Within r²SCAN+rVV10, the band of the bend of OH bonded to Si (the higher in wavenumber of 2 such; 3 modes per cell) at the reacting site after the step O-H* + HfCl4 → O-HfCl3* + HCl on α-quartz SiO2(0001) slab with geminal silanols at 9.7 per nm² (1.4 nm² cell) (remark: not checked against measurements; the product may have lower forms) is found to have an IIR per cell (E ⊥ surface) of 18 km/mol.
Within PBEsol, the band of the bend of CH bonded to two C and Pt (the 4th highest in wavenumber of 5 such; 3 modes per cell) at the reacting site after the step Pt(MeCp)Me3 → C9H15Pt* + H* (Pt(MeCp)Me3 dissociates at a C-H bond of the ring's methyl) on Ru(0001) + 1/4 ML O (hcp hollows, 2×2) (1.0 nm² cell) (remark: not checked against measurements; the product may have lower forms) is found to have an IIR per cell (E ⊥ surface) of 4.6 km/mol.
The band of the O-H stretch of hydrogen-bonded OH bonded to two Hf (one mode per cell) at the reacting site before the step O-H* + O-HfCl3* → (O)2HfCl2* + HCl (earlier: HfCl4 binds at O-H and loses Cl as HCl) on amorphous HfO2 slab bearing 6.7 OH per square nanometer of surface (1.2 nm² cell) was studied in r²SCAN+rVV10 (remark: not checked against measurements; one small patch, and a learned potential made the glass), where its IIR per cell (E ⊥ surface) equals 300 km/mol.
Within r²SCAN+rVV10, the band of the antisymmetric deformation of CH3 bonded to Al (10 modes per cell) at the reacting site after the step O-SiMe3* + Al2Me6 → O-Al2Me5* + SiMe4 (earlier: SiMe3(NMe2) binds at O-H and loses NMe2 as HNMe2) on hydroxylated α-Al2O3(0001) (15.3 bridging OH/nm²) (1.4 nm² cell) (remark: not checked against measurements; the product may have lower forms) is found to have an IIR per cell (E ⊥ surface) of 7.4 km/mol.
The band of the bend of OH bonded to Ga and In (the 3rd highest in wavenumber of 4 such; 2 modes per cell) at the reacting site before the step O-H* + O-AlCl2* → (O)2AlCl* + HCl (earlier: AlCl3 monomer binds at O-H and loses Cl as HCl) on amorphous InGaZnO4 slab bearing 6.9 OH per square nanometer of surface (1.2 nm² cell) was studied in PBEsol (remark: not checked against measurements; one small patch, and a learned potential made the glass; other bonds also changed, which the equation doesn't show), where its IIR per cell (E ⊥ surface) equals 22 km/mol.
The band of the rock of NH2 bonded to Si (mixed with the motion of the slab's own bonds; Si-N stretch of NH2 bonded to Si; the higher in wavenumber of 2 such; 5 modes per cell) at the reacting site before the step N-MoF5* + N2H4 → N-MoF4(NHNH2)* + HF (earlier: MoF6 binds at N-H and loses F as HF; one surface proton had also moved) on β-Si3N4(0001) covered with NH2 (6.0 nm⁻²) and NH (6.0 nm⁻²) (1.5 nm² cell) was studied in rev-vdW-DF2 (remark: not checked against measurements), where its IIR per cell (E ⊥ surface) equals 27 km/mol.
The band of the Al-Mo stretch of Mo bonded to four Al and four Cl (mixed with the motion of the slab's own bonds; Al-Cl stretch of Cl bonded to Al and Mo; one mode per cell) at the reacting site after the step MoCl5 → MoCl4* + Cl* on Al(111) (clean) (1.1 nm² cell) was studied in PBEsol (remark: not checked against measurements; the product may have lower forms), where its IIR per cell (E ⊥ surface) equals 0.1 km/mol.
The band of the rock of BH2 bonded to Si (one mode per cell) at the reacting site after the step BH3(g) → BH2* + H* (at two neighbouring top atoms (bare Si and bare Si)) on otherwise H-covered Si(111) (1.2 nm² cell) was studied in rev-vdW-DF2 (remark: not checked against measurements; the product may have lower forms), where its IIR per cell (E ⊥ surface) equals 0.0 km/mol.
Within rev-vdW-DF2, the band of the antisymmetric Ta-Cl stretch of Cl bonded to Mo and Ta (mixed with the symmetric Mo-Cl stretch of Cl bonded to three Mo; one mode per cell) at the reacting site after the step TaCl5 → TaCl4* + Cl* on bare Mo(110) (1.1 nm² cell) (remark: not checked against measurements; the product may have lower forms) is found to have an IIR per cell (E ⊥ surface) of 1.1 km/mol.
The band of the antisymmetric N-C stretch of CH3 bonded to N (mixed with the rock of CH3 bonded to N; 3 modes per cell) at the reacting site after the step C-H* + Hf(NMe2)4 → C-Hf(NMe2)3* + HNMe2 on diamond(111) with one C–H bond at each surface C atom (0.9 nm² cell) was studied in r²SCAN+rVV10 (remark: not checked against measurements; the product may have lower forms), where its IIR per cell (E ⊥ surface) equals 0.7 km/mol.
Within r²SCAN+rVV10, the band of the antisymmetric Zr-O stretch of O bonded to Hf and three Zr (mixed with the Zr-O stretch of O bonded to Hf and two Zr; one mode per cell) at the reacting site after the step HfCl3* → HfCl2* + Cl* (earlier: HfCl4 dissociates at its bond to Cl) on bare monoclinic ZrO2(-111) (1.3 nm² cell) (remark: not checked against measurements; the product may have lower forms; less sure, as it couples to atoms that were held) is found to have an IIR per cell (E ⊥ surface) of 0.5 km/mol.
The band of the scissor of PH2 bonded to Ge (one mode per cell) at the reacting site after the step PH3(g) → PH2* + H* (at the two atoms of one dimer (bare Ge and bare Ge)) on bare Ge(001)-2×1 (2.6 nm² cell) was studied in rev-vdW-DF2 (remark: not checked against measurements; the product may have lower forms), where its IIR per cell (E ⊥ surface) equals 1.0 km/mol.